Simulation summary

Calculations on the Sb_{Si}-N_{i} associate in diamond cubic Si (net spin 1 μB at charge +1 and 0 μB at charge 0) with HSE (remark: other motions may carry the capture; such barriers missed their lab check, and real ones can be far lower) yield a Marcus-theory energy barrier to electron capture, initial charge +1 of 0.05 eV. With DD-r2SCAN, we obtain for interstitial O in monoclinic HfO2 (P21/c) (net spin 1 μB at charge +1 and 0 μB at charge 0) (remark: one vibration describes it poorly; from an extrapolated curve; such barriers missed their lab check, and real ones can be far lower) a Marcus-theory energy barrier to electron capture, initial charge +1 of 2.02 eV. With DD-r2SCAN, we obtain for Si on N's site in β-Si3N4 (P63/m) (on the N site with 3 Si neighbours at a mean 1.74 Å, net spin 1 μB at charge 0 and 0 μB at charge -1, in a metastable form at charge 0) (remark: one charge is never the lowest (negative U); such barriers missed their lab check, and real ones can be far lower) a Marcus-theory energy barrier to electron capture, initial charge 0 of 1.61 eV and an E_b (Marcus), hole capture, q = -1 of 0.99 eV. Calculations on an Os_{Si} center in 4H-SiC (on the quasi-cubic site of Si, net spin 1 μB at charge +1 and 0 μB at charge 0, in a metastable form at charge 0) with DD-r2SCAN (remark: such barriers missed their lab check, and real ones can be far lower) yield an E_b (Marcus), hole capture, q = 0 of 1.06 eV.